Calculations on an I atom (bonded to 3 Mo of the surface) of reacted HI (split into I (on Mo) and H (on Mo)) on bare Mo(110) (coverage 0.89 per nm²) with r2SCAN+rVV10 (remark: other products may be lower) yield a smallest r(I–Mo) to a substrate atom of 2.84 Å, a longest I–Mo bond length to the surface of 2.87 Å and a z − z(top heavy atom of the adsorbate-free surface) of 2.3 Å.
Calculations on a C atom (bonded to 2 H and 2 C; one of 2 alike) of intact adsorbed (benzene)(1,3-cyclohexadiene)ruthenium on adsorbate-free Ru (0001) facet (θ = 0.99 nm⁻²) with r2SCAN on r2SCAN+rVV10 geometries (remark: partly dissociated, with a bond stretched by over 18%; at best metastable, as a reacted form is lower) yield a Bader atomic charge q(C) in the electronic ground state of 0.06 e and a difference between the highest and lowest initial-state C 1s shifts of like atoms of 0.08 eV.
Calculations on AlN:B (layered hexagonal, planarity enforced, 16.7% of cation sites, adjacent (0001) planes filled sequentially) (variable-cell relaxation to zero stress, Al40B8N48 supercell) with PBEsol (remark: not checked against measurements) yield a lattice parameter a of 3.200 Å and a unit-cell parameter c of 4.395 Å.
Calculations on La on the Ta site (LaTa) in ferroelectric LiTaO3 (under the most favourable growth conditions for the dopant, Δμ_La = -8.2 eV and Δμ_Ta = -8.51 eV relative to the elemental phases) with r2SCAN with HSE06 band edges + a polaron self-interaction correction (remark: not converged with the cell's size; not checked against measurements) yield a formation energy E_f of the defect with charge -1 for a Fermi level at the top of the valence band of 6.51 eV.